DFT results

With DFT-PBEsol, we obtain for PdNi$_{2}$SnIn$_{6}$ [Pm] a calculated band gap of 0.0 eV. With PBEsol+SOC, we obtain for Pt2CoAl3 [P4/mmm] a calculated band gap of 0.0 eV. With DFT (r2SCAN), we obtain for Sb$_{2}$GaP$_{2}$As [Imm2] (on the lattice of In2GaP2As) a mean nearest-neighbour distance of 2.464 Å and a mean distance d$_{avg}$ of the 4 nearest atoms from the Sb site of 2.619 Å. With RPA@r2SCAN, we obtain for LiLaTi$_{2}$O$_{6}$ [R3] a heat of formation of -3.2 eV per atom. Calculations on WFe$_{3}$Ni$_{4}$ [I4/mmm] (at 4 GPa) with DFT-PBEsol yield a lattice constant a of 3.474 Å, a c of 14.50 Å, a density of 11.12 g/cm3, a mean nearest-neighbour distance of 2.457 Å, a shortest W–neighbor distance in the first coordination shell of 2.456 Å and a longest W–neighbour distance in the first coordination sphere of 2.539 Å. With DFT-PBEsol, we obtain for YGa$_{3}$ [Pm$\bar{3}$m] a density of 6.652 g/cm3, a mean nearest-neighbour distance of 2.974 Å, a lattice constant a of 4.206 Å and a mean distance d$_{avg}$ of the 12 nearest atoms from the Y site of 2.974 Å. With hybrid DFT (HSE06), we obtain for GdSH [P4/nmm] (at 6 GPa) a magnetization M of 2.3 μ_B/atom. With r2SCAN+D3(BJ), we obtain for Ge$_{2}$H$_{6}$O$_{2}$S [Cmcm] (-1.5% uniaxial strain along [010]) a CBM effective mass of 0.77 m₀. With DFT-PBEsol, we obtain for Cs$_{2}$HfBr$_{5}$I [I4mm] (+1% biaxial strain in the (110) plane) (remark: doubtful) a CBM effective mass of 1.34 m₀. With r2SCAN+rVV10, we obtain for Ba$_{2}$Au$_{2}$Sn [C2/c] (remark: doubtful: it includes the strain energy of another functional's geometry) a heat of formation of -0.8 eV per atom. With TASK, we obtain for 6R-TaS$_{2}$ a near-Fermi-level density of states (DOS, window half-width ≈ 0.2 eV) of 0.519 states/eV per atom. Calculations on CdO [Fm$\bar{3}$m] (+2.25% uniaxial strain along [001]) with HSE03 yield a calculated band gap of 0.6 eV. Experiment gives unstrained CdO (Fm-3m) an optical gap of 2.5 eV. Calculations on Pb$_{2}$ZnSnTe$_{4}$ [P4/mmm] (at 1 GPa) with DFT-PBEsol yield a near-Fermi-level density of states (DOS, window half-width ≈ 0.2 eV) of 0.230 states/eV per atom. Calculations on MgCu$_{2}$SiSe$_{4}$ [I$\bar{4}$2m] with DFT-PBEsol yield an elastic stiffness coefficient c$_{13}$ of 56.62 GPa, an elastic stiffness coefficient c$_{33}$ of 82.35 GPa, an elastic stiffness coefficient c$_{44}$ of 32.67 GPa, a Poisson's ratio from the Hill-averaged bulk and shear moduli of 0.343, a longitudinal wave velocity of the polycrystalline aggregate of 4.582 km s⁻¹ and a shear sound speed (polycrystalline) of 2.239 km s⁻¹. Calculations on Ti4Si3Ge [P2/m] (+4.5% uniaxial strain along [100], other dimensions held) with DFT (r2SCAN) yield a mean nearest-neighbour distance of 2.615 Å, a shortest Ge–neighbor distance in the first coordination shell of 2.664 Å and a longest Ge–neighbour distance in the first coordination sphere of 3.060 Å. Calculations on TiVMn$_{2}$S$_{8}$ [P$\bar{1}$] with r2SCAN+rVV10 yield a magnetization M of 0.6 μ_B/atom. With PET-OMat-S (machine-learned potential), we obtain for Zr$_{4}$Fe$_{7}$Ge$_{6}$ [Im$\bar{3}$m] (+4.5% biaxial strain in the (001) plane) a strain energy per atom of 39.70 meV per atom and an average in-plane normal stress (+ tensile, − compressive) of 9.130 GPa. With DFT-PBEsol, we obtain for MnCo$_{5}$Ga$_{2}$ [I4/mmm] (-2% biaxial strain in the (110) plane) an out-of-plane strain ε$_{⊥}$ for the (110) orientation of 3.012 %. With TPSSh, we obtain for CdHg$_{2}$S$_{2}$Se [Cmc2$_{1}$] a calculated band gap of 0.7 eV. With DFT (r2SCAN), we obtain for Ca$_{2}$PbCl$_{6}$ [P$\bar{3}$1m] a calculated minimum vertical band gap of 4.463 eV. With DFT (r2SCAN), we obtain for Cu$_{3}$Co$_{4}$Ni$_{5}$ [Pmm2] a calculated band gap of 0.0 eV. With DFT (r2SCAN), we obtain for Ge$_{3}$Sn$_{2}$S$_{2}$Te$_{3}$ [R3m] (remark: doubtful: the gap is so narrow that the bands may be inverted) a hole effective mass m$_{h}$* harmonically averaged over directions of 0.446 m₀. With LAK, we obtain for IrIn$_{2}$ [Fm$\bar{3}$m] a heat of formation of -0.3 eV per atom. With PBEsol+DMFT, we obtain for Mn2GeAl [P4/mmm] a maximum long-time d-shell magnetic moment in the paramagnetic phase of 1.234 Bohr magnetons, a maximum equal-time d-shell moment of 2.231 Bohr magnetons and a quasiparticle mass enhancement of 2.527. Calculations on CsRbSn2O3 [R-3m] with MACE-MPA-0+D3(BJ) (machine-learned potential) yield a wavenumber of the lowest-lying optical phonon at the Brillouin zone centre (negative if imaginary) of 18.61 cm⁻¹. With DFT (r2SCAN), we obtain for CdHg$_{4}$Se$_{2}$Te$_{3}$ [I$\bar{4}$m2] a compression modulus of 44 GPa. With DFT-PBEsol, we obtain for Sc6SnGeS4 [C2/m] (+2% uniaxial strain along [010], other dimensions held) a near-Fermi-level density of states (DOS, window half-width ≈ 0.4 eV) of 0.571 states/eV per atom, a strain energy per atom of 3.101 meV per atom and a σ (uniaxial, tension positive) of 2.705 GPa. Calculations on GaB$_{3}$N$_{2}$P$_{2}$ [Pm] with PET-MAD-S 1.6 (machine-learned potential) yield a compression modulus of 133 GPa. With PET-OMAD-S (machine-learned potential), we obtain for MgCdPt$_{3}$Si [R3m] a heat of formation of -0.7 eV per atom. Calculations on Sc$_{2}$FeCo$_{3}$ [R$\bar{3}$m] with SevenNet-l3i5 (machine-learned potential) yield a G$_{VRH}$ of 33.13 GPa, a polycrystalline Young's modulus (Hill) of 90.06 GPa, an elastic stiffness coefficient c$_{11}$ of 163.3 GPa, an elastic stiffness coefficient c$_{12}$ of 87.62 GPa, an elastic stiffness coefficient c$_{13}$ of 70.59 GPa and an elastic stiffness coefficient c$_{33}$ of 175.8 GPa. Calculations on Co$_{6}$PdPt$_{3}$Ni$_{4}$ [P1] with PET-OMat-S (machine-learned potential) yield a G$_{VRH}$ of 86.45 GPa, a polycrystalline Young's modulus (Hill) of 220.9 GPa, a Poisson's ratio from the Hill-averaged bulk and shear moduli of 0.278, a longitudinal wave velocity of the polycrystalline aggregate of 4.770 km s⁻¹, a shear sound speed (polycrystalline) of 2.646 km s⁻¹ and a Debye temperature from elastic constants of 380.2 K. With PET-OMat-S (machine-learned potential), we obtain for Pd$_{2}$Au$_{3}$CuIn$_{3}$ [P$\bar{6}$2m] (at 5 GPa) a V/N of 17 A^3/atom.